DFT results

With r²SCAN, we obtain for orthorhombic Ga₂NbTi (space group Amm2, orthorhombic) a Nb quadrupolar coupling magnitude of 18.1 MHz and a maximum niobium nuclear quadrupole resonance (NQR) frequency of 3.00 MHz. With r²SCAN+rVV10, we obtain for triclinic Cd₂LaCsCl₈ (space group P-1, triclinic) an average atomic basin volume of cesium from Bader analysis of 38.9 Å³, an average atomic basin volume of lanthanum from Bader analysis of 20.9 Å³, an average atomic basin volume of cadmium from Bader analysis of 18.1 Å³ and an average atomic basin volume of chlorine from Bader analysis of 33.0 Å³. Calculations on monoclinic TaSrCsSe₄ (space group P2₁/m, monoclinic) with r²SCAN+rVV10 yield a heat of formation of -1.51 eV per atom. With r²SCAN+U, we obtain for InV3O8 (space group P1) an average net Bader charge per In atom of 2.04 e, an average net Bader charge per V atom of 2.25 e and an average net Bader charge per O atom of -1.10 e. Calculations on tetragonal AlCu₂AgSe₄ (space group I-42m, tetragonal) with r²SCAN yield a selenium 4p band centre (filled states only, Fermi level at zero) of -3.09 eV. With r²SCAN+rVV10, we obtain for monoclinic Cs₆HCl₂F₃ (space group C2/m, monoclinic) an average net Bader charge per Cs atom of 0.85 e, an average net Bader charge per H atom of -0.77 e, an average net Bader charge per Cl atom of -0.84 e and an average net Bader charge per F atom of -0.89 e. With r²SCAN, we obtain for RbCuPdSe5 (space group P21/m) an average atomic basin volume of rubidium from Bader analysis of 28.8 Å³, an average atomic basin volume of copper from Bader analysis of 14.4 Å³, an average atomic basin volume of palladium from Bader analysis of 21.5 Å³ and an average atomic basin volume of selenium from Bader analysis of 28.5 Å³. Calculations on hexagonal ZnCu₂Mg₃Y₃ (space group P-62m, hexagonal) with r²SCAN yield a C11 of 88.2 GPa, a C12 of 39.8 GPa, a C13 of 54.5 GPa, a C33 of 77.7 GPa and a C44 of 44.5 GPa.